Computed values

Q: What does r2SCAN give for the (100) surface of In2Ga3P4As in Imm2 (4.0 Å film) (remark: doubtful: it includes the strain energy of another functional's geometry)?
A: The surface formation energy is 0.62 J m-2.

Task: estimate the PBEsol result for the (100) surface of monoclinic V2O3 (vanadium trioxide) in C2/m (t_film = 19.9 Å).
Answer: surface formation energy 1.08 J m-2

Q: What does PBEsol give for the (110) surface of Cs2NaTiBr6 in Fm-3m (7.7 Å film)?
A: The surface formation energy is 0.16 J m-2.

When GaP (zinc-blende, F-43m) is measured, the surface energy is 1.9 J/m² ((110) face).
Q: What does PBEsol+D3(BJ) give for a B1 gallium monophosphide(001) slab (t_film = 10.2 Å) (remark: doubtful: it includes the strain energy of another functional's geometry)?
A: The surface formation energy is 0.89 J m-2.

In the lab, Ga (Cmce) shows a mean surface energy of 0.77 J/m² (293 K).
Task: estimate the HSE06 result for the (010) surface of Ga in Cmcm (16.0 Å film) (remark: doubtful: it includes the strain energy of another functional's geometry).
Answer: surface formation energy 0.62 J m-2

Q: What does HISS give for the (100) surface of orthorhombic LaTiO3 in Pnma (8.4 Å film) (remark: doubtful: it includes the strain energy of another functional's geometry)?
A: The surface formation energy is 1.09 J m-2.

Q: What does PBEsol give for the (001) surface of CoNi2Al4 in C2/m (12.4 Å film)?
A: The surface formation energy is 2.49 J m-2.

Q: What does r2SCAN give for a hexagonal HfAuAl(11-20) slab in P-6m2 (t_film = 6.6 Å)?
A: The surface formation energy is 1.85 J m-2.

Task: estimate the BEEF-vdW result for a trigonal RaAs2O6(10-11) slab in P-31m (t_film = 3.5 Å) (remark: doubtful: it includes the strain energy of another functional's geometry).
Answer: surface formation energy 0.35 J m-2

Task: estimate the HISS result for a tetragonal Ca5Ag(110) slab in P4/mmm (t_film = 8.0 Å) (remark: doubtful: it includes the strain energy of another functional's geometry).
Answer: surface formation energy 0.48 J m-2

Task: estimate the HISS result for a tetragonal ordered MgSe0.5Te0.5(110) slab in I-42d (t_film = 4.4 Å) (remark: doubtful: it includes the strain energy of another functional's geometry).
Answer: surface formation energy 0.37 J m-2

Task: estimate the WC result for a tetragonal KAuTe2(100) slab in P4/mbm (t_film = 16.1 Å) (remark: doubtful: it includes the strain energy of another functional's geometry).
Answer: surface formation energy 0.14 J m-2

Task: estimate the r2SCAN+SOC result for a tetragonal ScAsTe(100) slab in P4/nmm (t_film = 9.7 Å) (remark: doubtful: it includes the strain energy of another functional's geometry).
Answer: surface formation energy 0.87 J m-2

Q: What does HISS give for a trigonal K2Pb2AsSb(11-20) slab in P3m1 (t_film = 4.4 Å) (remark: doubtful: it includes the strain energy of another functional's geometry)?
A: The surface formation energy is 0.31 J m-2.

Task: estimate the HSE06 result for a cubic CaZn(110) slab in Pm-3m (t_film = 5.1 Å) (remark: doubtful: it includes the strain energy of another functional's geometry).
Answer: surface formation energy 0.64 J m-2

Task: estimate the WC result for a tetragonal ordered Ta0.5Nb2.5W(100) slab in I4/mmm (t_film = 11.4 Å) (remark: doubtful: it includes the strain energy of another functional's geometry).
Answer: surface formation energy 2.74 J m-2